Simulation summary

1. α-quartz SiO2(0001) with 9.7 geminal silanols per nm², etch step (*O)SiF3 + H2O(g) → *OH + SiF3(OH)(g) (H2O breaking the last Si-O back bond; once the site has reacted with 1 HF), 1.44 nm² cell: r²SCAN+rVV10 Bader charge of the reacting Si at the TS 3.39 e, Bader charge of the reacting H at the TS 0.64 e